DFT (r2SCAN) run on Be3RuTi4 (Im-3m) (remark: doubtful: it includes the strain energy of another functional's geometry) finished: energy of mixing ΔE_mix (reference states: BeTi and RuTi, both in space group Pm-3m) = 42.22 meV per atom
DFT (r2SCAN) run on BeRu3Ti4 (Im-3m) (remark: doubtful: it includes the strain energy of another functional's geometry) finished: energy of mixing ΔE_mix (reference states: BeTi and RuTi, both in space group Pm-3m) = 20.64 meV per atom